Computed values

Y2ON [I41/amd]; r2SCAN+rVV10; surface energy for the energetically favored orientation and termination 1.40 J/m²; electron work function for the energetically most favorable surface orientation and termination 2.93 eV
TiTa11WSi3B14 [Pmmn], element: Si; DFT (r2SCAN); surface energy for the energetically favored orientation and termination 2.54 J/m²; electron work function for the energetically most favorable surface orientation and termination 5.01 eV; exposed Si fraction on the most stable surface (top view) 87 %
CsLi3Ba4As3 [P-6m2]; r2SCAN+rVV10; surface energy for the energetically favored orientation and termination 0.18 J/m²
K2Sc9Te12 [P-31m]; r2SCAN+rVV10; surface energy for the energetically favored orientation and termination 0.34 J/m²
Ba4Nb9HO16 [Cmmm]; DFT (r2SCAN); surface energy for the energetically favored orientation and termination 0.44 J/m²
Ba4Tb8Rh12Ir11 [P2/m]; DFT (r2SCAN); surface energy for the energetically favored orientation and termination 0.27 J/m²
Sc5GeS5 [C2/m]; DFT (r2SCAN); surface energy for the energetically favored orientation and termination 0.62 J/m²; electron work function for the energetically most favorable surface orientation and termination 3.74 eV
Er5Rh2B8 [P-3m1], element: Rh; DFT (r2SCAN); surface energy for the energetically favored orientation and termination 1.10 J/m²; electron work function for the energetically most favorable surface orientation and termination 4.50 eV; exposed Rh fraction on the most stable surface (top view) 88 %
BaLa3Sb2Te2 [P4/mmm]; r2SCAN+rVV10; surface energy for the energetically favored orientation and termination 0.42 J/m²; electron work function for the energetically most favorable surface orientation and termination 2.48 eV
La3CO2 [P-3m1]; DFT (r2SCAN); surface energy for the energetically favored orientation and termination 0.39 J/m²; electron work function for the energetically most favorable surface orientation and termination 3.35 eV
NbTe4 (niobium tetratelluride) [P4/mcc]; r2SCAN+rVV10; surface energy for the energetically favored orientation and termination 0.26 J/m²; electron work function for the energetically most favorable surface orientation and termination 4.85 eV
Ba4MgAu5 [P21/m]; DFT (r2SCAN); surface energy for the energetically favored orientation and termination 0.36 J/m²; electron work function for the energetically most favorable surface orientation and termination 2.18 eV